First-principles data

Q: What does TASK on r²SCAN geometries give for InGaZnO4 (R3m) with Sb on 11.1% of the Ga sites (1.4×10²¹ cm⁻³) (crystal with Ga and Zn in separate layers, periodic array of neutral dopants, at the undoped r2SCAN lattice, no spin-orbit coupling) (remark: not checked against measurements)?
A: The mean energy of the Sb p level in the conduction band (above the valence band edge) is 5.28 eV, the bottom of the Sb p level in the conduction band (above the valence band edge) is 5.03 eV, the top of the Sb p level in the conduction band (above the valence band edge) is 5.64 eV, the filling of the Sb p level in the conduction band is 0.0 % and the share on Sb of the Sb p level in the conduction band is 36 %.

Task: estimate the LAK on r²SCAN geometries result for InGaZnO4 (R3m) with Sb on 25% of the Zn sites (3.1×10²¹ cm⁻³) (crystal with Ga and Zn in separate layers, periodic array of neutral dopants, at the undoped r2SCAN lattice, site symmetry m, no spin-orbit coupling) (remark: not checked against measurements; its carriers are neither clearly free nor bound; the valence band edge is ill-defined).
Answer: mean energy of the Sb p level in the conduction band (above the valence band edge) 5.19 eV, bottom of the Sb p level in the conduction band (above the valence band edge) 4.58 eV, top of the Sb p level in the conduction band (above the valence band edge) 5.69 eV, filling of the Sb p level in the conduction band 0.0 % and share on Sb of the Sb p level in the conduction band 37 %